Simulation summary

crystal; space group; theory; formation energy [eV per atom]
copper aluminum chromium sulfide CuAlCr2S6; R3; GGA-PBEsol; -0.65
yttrium scandate; P3m1; WC; -3.68
MoReSe4; P21/m; optB88-vdW; -0.41
Ta4WN5; P-6m2; GGA-PBEsol; -1.14